Computed values

Calculations on the N_O defect in a-Ga-Zn-O (Ga/Zn = 1/2) (mean over sites) with r2SCAN meta-GGA (remark: a learned potential made the glass; not checked against measurements, and a related check on crystals missed) yield a reaction energy of filling the O vacancy (negative if favourable) (from ½N2, charge 0 when empty and -1 when filled, Fermi level at the conduction band minimum) of 0.03 eV and a reaction energy of filling the O vacancy (negative if favourable) (from ½N2, charge +2 when empty and -1 when filled, Fermi level at the conduction band minimum) of -0.39 eV.